Computed values

Calculations on tetragonal CaYSi₄ in I-4m2, #119 with linear response in r²SCAN yield an electron-phonon coupling λ of 0.56.
Calculations on trigonal In₂Te in P-3m1, #164 with linear response in PBEsol yield an electron-phonon coupling λ of 0.60.
With linear response in PBEsol, we obtain for Zr2Al3 in Fdd2 an electron-phonon coupling λ of 0.32.
Calculations on cubic RuSn₂ in Fm-3m, #225 with linear response in PBEsol yield an electron-phonon coupling λ of 1.19.
With linear response in r²SCAN, we obtain for cubic Li₃Sn in Fm-3m, #225 an electron-phonon coupling λ of 0.45.
With linear response in PBEsol, we obtain for tetragonal Lu₂RuTl in P4/mmm, #123 an electron-phonon coupling λ of 0.28.
Calculations on cubic SrPtGe in P2₁3, #198 with linear response in PBEsol yield an electron-phonon coupling λ of 0.20.
Calculations on tetragonal LaOs₂Al₂B in P4/mmm, #123 with linear response in PBEsol yield an electron-phonon coupling λ of 0.21.